Calculated properties

A C atom (bonded to 3 H and Si; C-Si 1.89 Å) of intact adsorbed SiMe3(NEt2) on Ru(0001), with a quarter layer of O in hcp hollows (2×2) (coverage 0.99 per nm²) was studied in PBEsol ΔSCF on r2SCAN+rVV10 geometries (remark: not checked against measurements), where its core-level C 1s binding-energy shift (relative to C bonded to 3 H and Si in gaseous SiMe3(NEt2), after adding the adsorbate-free surface's work function) equals -0.72 eV.